First-principles data

Compound	System	Functional	Remark	Result
bare Si(100), with buckled dimers (p(2×2))	Cl atom (bonded to Si of the surface; one of 2 alike) of reacted SnCl4 (split into Cl2Sn (on Si) and 2 × Cl (on Si)), coverage 0.85 per nm²	PBEsol ΔSCF on r²SCAN+rVV10 geometries	not checked against measurements; other products may be lower	Cl 2p3/2 binding energy shift relative to Cl bonded to Sn in gas-phase SnCl₄ -2.20 eV
clean (001)-oriented monoclinic HfO₂ surface	Cl atom (bonded to 2 Hf of the surface) of reacted BCl3 (split into BCl2 (on Hf and O) and Cl (on Hf)), coverage 0.95 per nm²	PBEsol ΔSCF on r²SCAN+rVV10 geometries	not checked against measurements; the surface is metastable, as it has a lower form; other products may be lower	Cl 2p3/2 binding energy shift relative to Cl bonded to B in gas-phase BCl₃ -2.63 eV
bare amorphous InGaZnO4	Cl atom (bonded to Si; Cl-Si 2.08 Å) of intact adsorbed SiCl4, coverage 0.86 per nm²	PBEsol ΔSCF on r²SCAN+rVV10 geometries	not checked against measurements; one small patch, and a learned potential made the glass; at best metastable, as a reacted form is lower	Cl 2p3/2 binding energy shift relative to Cl bonded to Si in gas-phase SiCl₄ -2.02 eV
bare NiSi(010), in the setting Pnma, whose b is the shortest axis	Cl atom (bonded to Al) of intact adsorbed AlCl3, coverage 0.89 per nm²	r²SCAN ΔSCF on r²SCAN+rVV10 geometries	not checked against measurements; the thin slab distorts; the surface is metastable, as it has a lower form; a charge-transfer final state, so the main line may lie higher	Cl 2p3/2 BE shift (after adding the work function of the surface without adsorbates, reference: Cl attached to Al in AlCl₃ vapor) -2.79 eV; final-state component ΔE_final of the Cl 2p3/2 shift from Cl bonded to Al in AlCl₃ gas, after addition of the work function of the surface without adsorbate -1.81 eV
AlN(0001) with 0.75 ML OH and 0.25 ML H₂O together capping every top Al atom	Cl atom (bonded to Hf; accepting 3 H bonds from O; one of 4 alike) of intact adsorbed HfCl4, coverage 1.00 per nm²	HSE06 ΔSCF on r²SCAN+rVV10 geometries	not checked against measurements; the slab has an unscreened polarization field; the surface is metastable, as it has a lower form; at best metastable, as a reacted form is lower; a bond of the surface opens	Cl 2p3/2 binding energy shift relative to Cl bonded to Hf in gas-phase HfCl₄ -3.66 eV
clean Cu(111)	Cl atom (bonded to 3 Cu of the surface; one of 2 alike) of reacted Cl2 (split into 2 × Cl (on Cu)), coverage 1.14 per nm²	r²SCAN ΔSCF on r²SCAN+rVV10 geometries	not checked against measurements; other products may be lower	Cl 2p3/2 core-level shift vs. Cl-bonded Cl in gaseous Cl₂ (adsorbate-free surface work function added to the binding energy) -4.77 eV; initial-state Cl 2p3/2 CLS vs Cl bonded to Cl in Cl₂(g), with the adsorbate-free surface work function Φ added -1.08 eV; core-hole relaxation part of the work-function-corrected ΔE_B(Cl 2p3/2) w.r.t. Cl bound to a neighbouring Cl in gas-phase Cl₂ (adsorbate-free surface's φ added) -3.69 eV
hydroxylated α-cristobalite SiO₂(101) (single silanols, 4.9 OH/nm²)	Cl atom (in C2H5Cl3Mo; bonded to Mo; one of 2 alike) of the adsorbed product of the step O-MoCl4* + BEt3 → O-MoEtCl3* + BEt2Cl (earlier: MoCl5 binds at O-H and loses Cl as HCl), coverage 0.61 per nm²	HSE06 ΔSCF on r²SCAN+rVV10 geometries	not checked against measurements; the product may have lower forms	Cl 2p3/2 binding energy shift relative to Cl bonded to H in gas-phase HCl -2.55 eV
clean α-Al₂O₃(0001)	Cl atom (in Cl4Nb; bonded to Nb, and to Al of the surface; one of 2 alike) of reacted NbCl5 (split into Cl4Nb (on Al and O) and Cl (on Al)), coverage 0.73 per nm²	HSE06 ΔSCF on r²SCAN+rVV10 geometries	not checked against measurements; other products may be lower	Cl 2p3/2 BE shift (ref. average of the inequivalent Nb-bonded Cl atoms in NbCl₅ gas) -1.33 eV
clean Ru(0001)	Cl atom (bonded to 3 Ru of the surface) of reacted SiHCl3 (split into Cl2Si (on Ru), H (on Ru) and Cl (on Ru)), coverage 0.99 per nm²	PBEsol ΔSCF on r²SCAN+rVV10 geometries	not checked against measurements; other products may be lower	Cl 2p3/2 BE shift (after adding the work function of the surface without adsorbates, reference: Cl attached to Si in SiHCl₃ vapor) -2.50 eV
clean MgO(100) slab	Cl atom (bonded to Si; one of 3 alike) of intact adsorbed Si2Cl6, coverage 0.71 per nm²	HSE06 ΔSCF on r²SCAN+rVV10 geometries	not checked against measurements; a bond of the surface opens	Cl 2p3/2 binding energy shift relative to Cl bonded to Si in gas-phase Si₂Cl₆ -2.15 eV
bare Mo(110)	Cl atom (bonded to Mo, and to 3 Mo of the surface; one of 2 alike) of intact adsorbed MoCl5, coverage 0.89 per nm²	PBEsol ΔSCF on r²SCAN+rVV10 geometries	not checked against measurements; may be in another magnetic state; at best metastable, as a reacted form is lower	Cl 2p3/2 BE shift (after adding the work function of the surface without adsorbates, reference: Cl attached to H in HCl vapor) -3.11 eV
hydroxylated monoclinic ZrO2(-111), with 4.5 bridging OH per nm²	Cl atom (in Cl2HHfO; bonded to Hf) of the adsorbed product of the step O-HfCl3* + H2O → O-HfCl2(OH)* + HCl (earlier: HfCl4 binds at O-H and loses Cl as HCl), coverage 0.75 per nm²	r²SCAN ΔSCF on r²SCAN+rVV10 geometries	not checked against measurements; the product may have lower forms	Cl 2p3/2 binding energy shift relative to Cl bonded to Hf in gas-phase HfCl₄ -3.02 eV; Cl 2p3/2 binding-energy shift excluding final-state relaxation, relative to Cl bound to Hf in gaseous HfCl₄ -2.07 eV; final-state contribution to the Cl 2p3/2 core-level shift relative to Cl bonded to Hf in gas-phase HfCl₄ -0.95 eV
bare β-Si3N4(0001)	Cl atom (bonded to Zr, and to Si of the surface; one of 3 alike) of intact adsorbed ZrCl4, coverage 0.67 per nm²	PBEsol ΔSCF on r²SCAN+rVV10 geometries	not checked against measurements; the surface is metastable, as it has a lower form	Cl 2p3/2 binding energy shift relative to Cl bonded to Zr in gas-phase ZrCl₄ -0.64 eV
fluorinated wurtzite ZnO(10-10), with 11.9 F per nm²	Cl atom (bonded to 3 Zn of the surface) of reacted MoO2Cl2 (split into ClMoO2 (on F, O and Zn) and Cl (on Zn)), coverage 0.75 per nm²	r²SCAN ΔSCF on r²SCAN+rVV10 geometries	not checked against measurements; the surface is metastable, as it has a lower form; other products may be lower	Cl 2p3/2 binding energy shift relative to Cl bonded to Mo in gas-phase MoO₂Cl₂ -0.58 eV; Cl 2p3/2 binding-energy shift excluding final-state relaxation, relative to Cl bound to Mo in gaseous MoO₂Cl₂ 0.79 eV; final-state contribution to the Cl 2p3/2 core-level shift relative to Cl bonded to Mo in gas-phase MoO₂Cl₂ -1.37 eV
clean RuAl(110) slab	Cl atom (bonded to S, and to Ru of the surface) of intact adsorbed SOCl2, coverage 1.00 per nm²	RPBE ΔSCF on r²SCAN+rVV10 geometries	not checked against measurements; partly dissociated, with a bond stretched by over 18%; at best metastable, as a reacted form is lower	Cl 2p3/2 BE shift (after adding the work function of the surface without adsorbates, reference: Cl attached to S in SOCl₂ vapor) -3.67 eV
clean Rh(111)	Cl atom (bonded to 3 Rh of the surface; one of 2 alike) of reacted Cl2 (split into 2 × Cl (on Rh)), coverage 1.01 per nm²	RPBE ΔSCF on r²SCAN+rVV10 geometries	not checked against measurements; other products may be lower	Cl 2p3/2 core-level shift vs. Cl-bonded Cl in gaseous Cl₂ (adsorbate-free surface work function added to the binding energy) -4.22 eV